Computed values

Within LAK on r2SCAN geometries, an In atom (bonded to 6 O; 3.06 Å from the defect) at an O vacancy holding one H (charge +1; as H on metal; the missing O was bonded to 1 In, 1 Ga and 1 Zn; nearest metals Ga at 2.0 Å, In at 2.1 Å, Zn at 2.7 Å, In at 3.1 Å and Ga at 3.4 Å) in amorphous InGaZnO4 (cooled at 270 K/ps) (remark: such values missed their lab check, which had only other elements; a learned potential made the glass) is found to have a quadrupole coupling C_Q of ¹¹⁵In of 163 MHz.

Sn on Si's site next to a vacancy of O in alpha-quartz SiO2 (P3221) (net spin 1 μB at charge +1 and 0 μB at charge 0) was studied in r²SCAN (remark: one charge is never the lowest (negative U); this method missed its lab check), where its transition level above valence band (+1/0) equals 1.04 eV and its transition level below conduction band (+1/0) equals 5.56 eV.